First-principles data

wurtzite GaN in P63mc, Si on Ga's site next to a vacancy of Ga, charge +1, spin 3/2, about C1 symmetry, nucleus: Ga with 4 N at 1.93 to 1.94 Å, 1.94 Å from the atom with the most spin / DD-PBE0 on HSE06 geometries (remark: a state with opposed spins is lower; the ground state is unsure; the isotropic part lacks core polarization) / isotropic hyperfine parameter a(⁶⁹Ga) -31.5 MHz / b(⁶⁹Ga) (axial hf term, A∥ = a + 2b) 1.04 MHz
beta-gallium sesquioxide in C2/m, zinc-on-gallium substitution, charge 0, spin 1/2, on the Ga site with 4 O at a mean 1.84 Å, about Cs symmetry, nucleus: Ga with 4 O at 1.83 to 1.87 Å, 4.43 Å from the atom with the most spin, mean of 2 alike / r2SCAN on HSE06 geometries (remark: the isotropic part lacks core polarization; in a test radical the isotropic part was over 25% off the all-electron value) / isotropic hyperfine parameter a(⁶⁹Ga) -5.93 MHz / b(⁶⁹Ga) (axial hf term, A∥ = a + 2b) 0.73 MHz
monoclinic InGaZnO₄ (indium gallium zinc oxide) in P2/m, iridium-on-gallium substitution, Ga and Zn ordered in rows, charge +1, spin 1/2, about Cs symmetry, nucleus: Ga with 5 O at 1.89 to 2.23 Å, 3.16 Å from the atom with the most spin / DD-PBE0 on HSE06 geometries (remark: the isotropic part lacks core polarization) / isotropic hyperfine parameter a(⁶⁹Ga) -10.7 MHz / b(⁶⁹Ga) (axial hf term, A∥ = a + 2b) 0.33 MHz
GaP (gallium monophosphide), phosphorus vacancy, charge -2, spin 1/2, about C2 symmetry, nucleus: Ga with 4 P at 2.37 to 2.39 Å, 4.26 Å from the atom with the most spin, mean of 2 alike / DD-PBE0 on HSE06 geometries (remark: this charge is never the stable one; the isotropic part lacks core polarization) / isotropic hyperfine parameter a(⁶⁹Ga) 181 MHz / b(⁶⁹Ga) (axial hf term, A∥ = a + 2b) 5.46 MHz